Simulation summary

* HfO2 (space group P42/nmc), -3.6% biaxial strain in the (001) plane: DFT-PBEsol calculated smallest direct gap 4.613 eV [observed: unstrained HfO2 (phase not stated): smallest direct gap 5.9 eV]
* Sn6STe5 (space group P-3m1), -1.5% (10-10) biaxial strain: B3LYP (remark: doubtful: the cells may differ in a second way, such as a distortion that only some of them made, so their differences needn't come from the stated change) calculated smallest direct gap 0.824 eV, E_strained − E_unstrained 1.658 meV per atom, avg. in-plane stress (+ = tension) -1.026 GPa
* Zn3PbSe4 (space group P-43m), with the lattice vectors of PbZn3S4: r2SCAN+rVV10+SOC calculated smallest direct gap 1.391 eV
* PtHgCl6 (space group C2/m), +3% [001] uniaxial strain, lateral dimensions fixed: RS-DDH calculated smallest direct gap 3.207 eV
* Ga2HgS2Se2 (space group C2), under 1 GPa: DFT-HSE06 calculated smallest direct gap 2.200 eV
* ordered SrSe0.25Te0.75 (space group Cmmm), with the lattice vectors of Ca4SeTe3: TPSSh calculated smallest direct gap 1.897 eV
* β-bismuth tetratitanate, -1% (001) biaxial strain: DFT-HSE06 calculated smallest direct gap 4.074 eV, E_strained − E_unstrained 2.216 meV per atom, avg. in-plane stress (+ = tension) -2.930 GPa
* Sc2SrSe4 (space group Fd-3m): DFT-r2SCAN calculated smallest direct gap 2.029 eV
* FrBr2 (space group C2/m): DFT-HSE06 calculated smallest direct gap 3.207 eV
* Mg4Zn4S7Se (space group P3m1): DFT-HSE06 calculated smallest direct gap 3.162 eV
* AlPSSe3 (space group P1): DFT-HSE06 calculated smallest direct gap 2.754 eV
* CaKI2Br (space group P1), +1% (001) biaxial strain: DFT-HSE06 calculated smallest direct gap 5.057 eV